First-principles data

1. ordered Sn0.1Ge0.9 (R3m), neutral missing germanium atom (v_Ge) (site 7 of 9), 30-atom cell: r2SCAN meta-GGA DOS within ~0.4 eV of EF 0.211 states/eV per atom